Simulation summary

Calculations on the aqueous cleavage of the Ga-O bond of Ga(OH)2(H2O)-OZn(OH)(H2O)2 (a cluster model of an oxide of In, Ga, Zn or Sn, such as IGZO or ITO) by H3PO4 (3 further explicit waters, etchant at 1 mol/L, a path on which the metal first binds the new group) with PBE0-D3(BJ)/SMD//B3LYP-D4 (remark: this method missed its lab check; the change with temperature is unreliable; the metal has fewer neighbors than in many solids, so may react far more easily than its film; the metal may hold too few waters; ωB97M-V's barriers on metals are below measured ones; forms with a further bridge, which can be much lower, were left out) yield a log10(k_Eyring/s⁻¹) per bond at 80 °C with 1 mol/L etchant of 5.6 and a log10(k_Eyring/s⁻¹) per bond at 160 °C with 1 mol/L etchant of 6.9. With optB88-vdW//r2SCAN+rVV10, we obtain for SiH3Cl adsorbed on p(2×2) asymmetric-dimer structure of clean Si0.5Ge0.5(100) (slab cell with a surface area of 1.22 nm²) (remark: not checked against measurements; one random arrangement of the alloy) a molecular E_ads, negative for exothermic adsorption of -0.49 eV. Calculations on one K atom on defect-free freestanding single-layer 1H-MoS2 (adsorption site, 81-atom periodic sheet) with HSE06+rVV10 on r2SCAN+rVV10 geometries (remark: the spin state depends on the k-mesh) yield an energy of the highest occupied state referenced to the atom-side vacuum level of -3.46 eV and an energy of the lowest unoccupied state referenced to the atom-side vacuum level of -3.18 eV. Calculations on an In atom (neighbours O at 2.06, 2.12, 2.13, 2.17 and 2.51 Å; nearest metal In at 3.12 Å; 2.24 Å from the defect) at an O vacancy (charge +2; the missing O was bonded to 4 In; nearest metals In at 2.2 Å, In at 2.5 Å, In at 2.6 Å, In at 2.6 Å and In at 3.7 Å) in amorphous In-Ga-Zn-O (In:Ga:Zn = 10:1:1) with HSE06 on r2SCAN geometries (remark: such values missed their lab check, which had only other elements; a learned potential made the glass) yield a ¹¹⁵In nuclear quadrupole coupling constant (C_Q) of 213 MHz and an asymmetry parameter η of the electric field gradient tensor of 0.48. Calculations on gaseous Pt(SiF2CH3)(CH3)(cod) (cod: 1,5-cyclooctadiene) with ωB97X-D3(BJ) yield a net dipole moment of 5.89 D. With optB88-vdW//rev-vdW-DF2, we obtain for the decomposition of adsorbed CH2CH to adsorbed C2H2 and adsorbed H on the silicon-terminated (10-11) face of hexagonal MoSi2 (remark: not checked against measurements) a surface reaction energy ΔE, each adsorbate in its own cell of -0.17 eV. Calculations on CH2NCHC(ads) → CHNCHC(ads) + H(ads) on CoSi(100) with mixed Co/Si termination with rev-vdW-DF2 yield a C-H separation at the saddle point for the dissociating bond of 1.61 angstrom, a TS imaginary mode frequency with a frozen slab (absolute value) of 748 1/cm, a net charge on the adsorbate at the saddle point (Bader partitioning) of -2.20 e and a zero-point energy correction to the forward activation energy of -0.16 eV. With RPBE//r2SCAN+rVV10, we obtain for the reaction CoH2* → Co vacancy + CoH2(g) at a top Co atom (originally bonded to 5 Cl) on CoCl2(10-14) facet (A = 1.49 nm² per surface cell) (remark: not checked against measurements; a state may be metastable; includes a rearrangement of the surface) a desorption energy of the volatile etch product of 2.36 eV. With PBEsol on r2SCAN+rVV10 geometries, we obtain for an unsupported (100) nanosheet comprising 8 cationic layers of t-Hf0.5Zr0.5O2 (P42/nmc) (indexed with a = 3.6 Å, b = 3.6 Å, c = 5.2 Å, alternating Hf/Zr layers, no adsorbates) (remark: not checked against measurements; the film left that phase as it relaxed, and what it became depends on the search) a slab energy in excess of the bulk crystal divided by the total area of both surfaces of 1.208 J/m^2, an energy above the bulk monoclinic (P21/c) polymorph of 456.4 meV per cation and an abs. face-to-face vacuum-level offset of 0.00 eV. Calculations on CH3CH(CH3)CH3 adsorbed on RhAl(110) exposing both Al and Rh atoms with rev-vdW-DF2 (remark: this method missed its lab check) yield a ΔE_ads (negative for stable adsorption) of -0.49 eV and a reaction energy of formation from gaseous CH4 and gaseous H2 of 1.40 eV. Calculations on an Al vacancy (V_Al) in alpha-Al2O3 (lowest-energy configuration for each charge state) with DD-r2SCAN (remark: not checked against measurements) yield a relaxation volume of the defect with charge -1, electron chemical potential at the VBM of 4.6 Å^3 and a V_rel (q = -1, EF = CBM) of -3.4 Å^3. With r2SCAN+rVV10//rev-vdW-DF2, we obtain for the reaction SiI3OCH(CH2N(CH3)2)(CH3)* → SiI2OCH(CH2N(CH3)2)(CH3)* + I* on Ni/Si-terminated NiSi(111) (remark: the same calculation in rev-vdW-DF2 missed its lab check; it probably has a faster way to split) a transition-state energy relative to the adsorbed reactant of 0.38 eV and an apparent activation barrier, referenced to the gas-phase reactant of -1.61 eV. With transition-state theory on r2SCAN+rVV10, we obtain for (2,4-dimethylpentadienyl)(ethylcyclopentadienyl)ruthenium adsorbed on methylated amorphous SiO2 as a model for SiOCH, with 2.8 Si–CH3 nm⁻² and 1.4 OH nm⁻² (A = 1.45 nm², P = 10 Pa) (remark: not checked against measurements; one patch of a glass that a learned potential made; the slab may have a lower form) a log10 of the equilibrium site occupancy (fraction of sites) by the intact molecule at 250 °C, neglecting reactions of -6.0. Calculations on an unsupported (101) nanosheet comprising 6 cationic layers of t-HfO2 (P42/nmc) (indexed on a 3.6 × 3.6 × 5.2 Å cell, 1×2 cell, bare, doped with 2 Al for Hf and 1 O vacancy per 89 Å² cell, dopants in the second cation layer) with r2SCAN+rVV10 (remark: this method missed its lab check; the doped film is only metastable; the doped film is only metastable with the dopants in the middle) yield an E(Al in the given layer) − E(Al at the film center) of -0.567 eV per Al. With RPBE, we obtain for Ta substituting for Ni (Ta_Ni) in CaF2-type NiSi2 (remark: not checked against measurements) a principal value of the isotropic elastic dipole tensor, P (positive = expansive) of 12.7 eV. With ωB97M-V//r2SCAN+rVV10, we obtain for the reaction InBr* + 2 F* → In vacancy + InF2Br(g) at a top In atom (originally bonded to 3 O and 3 F) on In2O3(111) (bixbyite, Ia-3, fluorinated surface, 3.4 F/nm²) (A = 1.78 nm² per surface cell) (remark: not checked against measurements) a desorption energy of the volatile etch product of 6.38 eV. Calculations on the step in which adsorbed CH3N(CH2)CH3 and adsorbed O react to give adsorbed CH3N(CH2)CH2 and adsorbed OH on Mo(110) with r2SCAN+rVV10//rev-vdW-DF2 (remark: not checked against measurements) yield a surface reaction energy ΔE, each adsorbate in its own cell of 0.57 eV. Calculations on post-perovskite IrNaO3 (r2SCAN-optimized geometry with lattice parameters a < c < b) with r2SCAN with spin–orbit coupling + Boltzmann transport with a constant relaxation time (remark: the same calculation in r2SCAN missed its lab check on Hall coefficients for a constant mean free path; so anisotropic that a polycrystal's value can lie far from the mean; numerically unsure, as it hardly conducts in one direction) yield a weak-field ordinary Hall coefficient at 295 K with the magnetic field along the a axis of -0.898 ×10⁻¹⁰ m³/C, a normal Hall coefficient at 295 K (low field along b, negative for n-type conduction) of 0.460 ×10⁻¹⁰ m³/C, a low-field ordinary Hall coeff. (295 K, B ∥ c, n-type negative) of 2.54 ×10⁻¹⁰ m³/C and a direction-averaged initial slope dρ_H/dB of the ordinary Hall resistivity at 295 K (negative if electron-like) of 0.700 ×10⁻¹⁰ m³/C. With DFT-r2SCAN, we obtain for an O atom (bonded to 1 In, 1 Ga and 2 Zn; 2.48 Å from the defect) at interstitial H (charge +1; as a hydroxyl; nearest metals Zn at 2.4 Å, In at 2.5 Å, Ga at 2.6 Å, Ga at 2.9 Å and In at 2.9 Å) in amorphous In-Ga-Zn oxide (In:Ga:Zn = 3:1:2) (remark: such values missed their lab check; a learned potential made the glass; includes a lasting rearrangement of the glass) an electric quadrupole coupling constant C_Q of the O-17 nucleus of 1.69 MHz and an asymmetry parameter η of the electric field gradient tensor of 0.88. With DFT-PBEsol, we obtain for the Ru adatom on pseudomorphic 2 ML Ir/Rh(111) (remark: functionals disagree on its spin; the added element's arrangement is assumed) a shortest distance to an Ir atom at the transition state of the lowest-barrier hop of 2.37 angstrom, a zTS − z_top(clean) for the lowest-barrier hop of 1.93 angstrom, a Bader charge at the saddle point for the most favorable hop of 0.27 e and an abs(μ_spin) on the adatom (Hirshfeld, easiest-hop saddle) of 1.71 μ_B. With LAK + Landauer transport, we obtain for the (11-21) twin boundary in WC-type WC (remark: the same calculation in r2SCAN missed its lab check on pure metals' clean boundaries) a specific resistance of 5.41 fΩ m², an average electron reflection coefficient of 53.0 % and a specific Landauer conductance (per unit area) of 0.09793 ×10¹⁵ S/m². With scalar-relativistic CCSD(T), we obtain for an isolated pair of neutral Mg and Se atoms (lowest electronic state found, classical scattering by the repulsive part of the potential, by centre-of-mass energy) (remark: not checked against measurements) an elastic momentum-transfer cross section Qm at 100 eV of 3.15 Å², an elastic momentum-transfer cross section Qm at 300 eV of 1.81 Å², an elastic momentum-transfer cross section Qm at 1000 eV of 0.906 Å² and an elastic momentum-transfer cross section Qm at 3000 eV of 0.413 Å². Calculations on an O atom (bonded to 2 In and 1 Ga; 3.55 Å from the defect) at an O vacancy holding one H (charge -1; as H on metal; the missing O was bonded to 2 In and 2 Zn; nearest metals Ga at 1.6 Å, In at 1.6 Å, Zn at 2.1 Å, Ga at 3.2 Å and Zn at 3.4 Å) in amorphous In-Ga-Zn oxide (In:Ga:Zn = 3:1:1) with DFT-r2SCAN (remark: not checked against measurements; a learned potential made the glass; it may ionize in a larger cell; metals trap two of the electrons, and in HSE06 such forms are almost never as stable as charge +1; without the cell's charged background, about 0.2 eV higher per unit of positive charge; with the core hole its sign may differ) yield an initial-state chemical shift of the O 1s binding energy from its mean in the defect-free film of 0.20 eV and an O 1s binding energy shift in the initial-state approximation, relative to the same atom without the defect of -0.06 eV. With optB88-vdW//rev-vdW-DF2, we obtain for decomposition of surface-bound C2H2 to CHC* and H* on Ru/Si-terminated CsCl-type RuSi (110) (remark: the same calculation in rev-vdW-DF2 missed its lab check) a transition-state energy relative to the adsorbed reactant of 1.28 eV and an apparent activation barrier, referenced to the gas-phase reactant of -0.50 eV. With r2SCAN+rVV10, we obtain for AlN(10-10), with one OH on each top Al and one H on each top N, after adsorbing 8.6 HF per nm² (0.93 nm² cell) (remark: a rebuilt layer, which a real surface needn't reach; from a provisional projection; the starting surface has a lower form) a mean ICOHP for H-N pairs where the added H binds to 1 N of -9.06 eV and a mean ICOBI per H–N bond, added H with 1 N neighbours of 0.87. Calculations on gaseous Ca(O2CH) (name: (formato)calcium) with ωB97M-V//ωB97X-D3(BJ) (remark: not checked against measurements) yield a vertical ionization energy of 5.47 eV, a first adiabatic ionization energy of 5.37 eV, an EA_vert of 0.75 eV, an adiabatic electron affinity (EA_a) of 0.83 eV and an anion VDE of 0.87 eV. With PBE0-D3(BJ), we obtain for the gas-phase reaction NHCl2 → NHCl + Cl (remark: not checked against measurements) a bond dissociation enthalpy, ΔH_298 of 193.9 kJ/mol and a reaction entropy ΔSr (298 K, 1 bar) of 131 J/(mol K). With rev-vdW-DF2, we obtain for a 4-layer stack of BN in Ab Bc Ca Ab stacking (sites lettered from the bottom, anions in capitals, in an applied vertical field D/ε0, positive upward, atoms held fixed, steps are vacuum above minus below, without the applied field's own drop) (remark: not checked against measurements) a dipole potential step at E_ext = -2 V/nm of -1256.0 mV, a dipole potential step at E_ext = -1 V/nm of -420.3 mV, a dipole potential step at E_ext = -0.4 V/nm of 81.1 mV, a dipole potential step at E_ext = 0 V/nm of 415.7 mV, a dipole potential step at E_ext = 0.4 V/nm of 750.4 mV and a dipole potential step at E_ext = 1 V/nm of 1252.6 mV. With HSE06 on r2SCAN+rVV10 geometries, we obtain for HfO2 in the antipolar Pbca structure, dual-substituted on the cation sublattice with 12.5% Sc and 12.5% Nb (stress-free, Hf24Sc4Nb4O64 SQS supercell, one configuration) (remark: not checked against measurements) a calculated band-gap energy (counting any defect levels) of 4.52 eV. Calculations on the surface reaction SiBrN(CH3)2_ads → N(CH3)2_ads + SiBr_ads on C54 TiSi2(111), Si termination with harmonic transition-state theory on RPBE//rev-vdW-DF2 yield a lg(k_fwd/s⁻¹) at 200 °C of 6.6, a lg(k_fwd/s⁻¹) at 300 °C of 7.6 and a lg(k_fwd/s⁻¹) at 400 °C of 8.4. Calculations on the reaction Si-O + HCl → Si-Cl + H-O of one molecule with one Si-O bond in porous OSG low-k dielectric (SiCOH) with Si:CH3 = 3:2 (represented by Si27C18O45H54) (for one representative 1.61 Å Si–O bond, attacked Si coordinated by 4 O, leaving O by 2 Si, Si–O–Si angle 149°) with r2SCAN+rVV10 (remark: barely checked against measurements; the glass is a bond-switching model; probably about 0.2 eV too low, to judge by coupled cluster on molecules) yield an energy of the transition state with respect to the separated reactants (free molecule and glass) of 1.33 eV and a ΔE‡ relative to the molecule's lowest minimum beside the bond of 1.73 eV. With DFT (LDA), we obtain for oxygen-deficient antipolar Pbca HfO2 with cation fractions of 12.5% Y and 6.25% Si compensated by vacancies at 3.12% of the oxygen positions (stress-free, Hf26Y4Si2O62 SQS supercell, one configuration) (remark: not checked against measurements; the polar phase is strongly distorted) a ΔE vs. Pca2_1 of -5.4 meV per formula unit.